[HISS] MgSnGe2O6 in R3, #146, isolated sheet, 3 layers thick (remark: doubtful): ionization energy = 6.92 eV
[HSE06 hybrid DFT] RbHgF2Br(010) in P21/m, #11, 4.8 Å thick layer: ionization energy = 7.04 eV
[HISS] Ag2GeSbS4(110) in Pmn21, #31, 10.3 Å thick layer: ionization energy = 5.66 eV
[HSE06 hybrid DFT] MgAl2GeO6 in C2/c, (110) surface, 12.5 Å film: ionization energy = 7.52 eV
[N12] CsRbPb2Bi2(010) in Imm2, #44, 7.0 Å thick layer: ionization energy = 3.07 eV
[HISS] ScInN2(010) in Pmc21, #26, 18.3 Å thick layer: ionization energy = 6.04 eV
[HSE12] Mg2Zn3S4Se(100) in I-4m2, #119, 7.8 Å thick layer: ionization energy = 6.86 eV
[HISS] CaZnAs(010) in C2/m, #12, 12.6 Å thick layer: ionization energy = 3.59 eV
[sX-LDA] Al2Si2P3Br3 in P31m, #157, isolated sheet, 4 layers thick (remark: doubtful): ionization energy = 6.58 eV
[HISS] Mg2PbS3(11-20) in P-3m1, #164, 7.6 Å thick layer: ionization energy = 5.64 eV
[HSE12s] Sc2CF2 in P-3m1, #164, isolated sheet, 2 layers thick: ionization energy = 5.30 eV
[r²SCAN+SOC] TlSe-type InGaSe2(100) in I4/mcm, #140, 4.1 Å thick layer: ionization energy = 5.56 eV
[MS0] MgZnSe2(010) in Pmc21, #26, 14.2 Å thick layer: ionization energy = 6.02 eV
[HSE06 hybrid DFT] Mg2Zn3S5(100) in Imm2, #44, 7.7 Å thick layer: ionization energy = 6.92 eV
[DFT-LDA] HgZn3S3Te(11-20) in P3m1, #156, 8.0 Å thick layer: ionization energy = 5.62 eV
[DFT-LDA] Ge6SnSe8, neutral vacant germanium site in a sheet, 30-atom supercell: ionization energy = 5.40 eV
[r2SCAN meta-GGA] TlCdSbCl6 in P312, (11-20) surface, 10.2 Å film: ionization energy = 7.16 eV
[HSEsol] SrCF in C2/m, (010) surface, 8.1 Å film: ionization energy = 5.52 eV
[HSE06 hybrid DFT] CdZn2Te3 in Imm2, (010) surface, 6.6 Å film: ionization energy = 5.78 eV
[r2SCAN meta-GGA] Ca2Cr3O8(110) in C2/m, #12, 10.2 Å thick layer: ionization energy = 4.67 eV
[MS-PBEl] In2Te5(II) in C2/c, #15, isolated sheet, 1L: ionization energy = 5.08 eV
[vdW-DF2] YAgSnTe3(100) in P21/m, #11, 8.5 Å thick layer: ionization energy = 4.51 eV
[HSE06 hybrid DFT] Hf2TiO6(001) in P42/mnm, #136, 9.4 Å thick layer: ionization energy = 6.11 eV
[r2SCAN meta-GGA] MgCd2Zn2S5(010) in Cm, #8, 7.9 Å thick layer: ionization energy = 6.39 eV
[GGA-PBEsol] CsTlZn2Sb2 in P-3m1, (11-20) surface, 6.8 Å film: ionization energy = 3.50 eV
[r²SCAN+rVV10] Cd2SeTe(110) in Pmc21, #26, 11.5 Å thick layer: ionization energy = 5.73 eV
[AM05] InAlN2(010) in Pna21, #33, 10.0 Å thick layer: ionization energy = 5.32 eV
[HISS+SOC] TlCO2H in Pnna, (001) surface, 11.7 Å film: ionization energy = 7.55 eV
[r²SCAN+D3(BJ)] HfZrS2Te2 in Cm, #8, isolated sheet, 2 layers thick: ionization energy = 5.11 eV
[MGGAC] YbAl2Ge2(0001) in P-3m1, #164, 20.2 Å thick layer (remark: 4f levels left out): ionization energy = 4.64 eV
[r²SCAN+SOC] CdSn4Te5(110) in I4, #79, 7.0 Å thick layer: ionization energy = 4.43 eV
[PBEsol+D3(BJ)] Ag2TeCl6 in R-3, #148, isolated sheet, 2 layers thick: ionization energy = 6.74 eV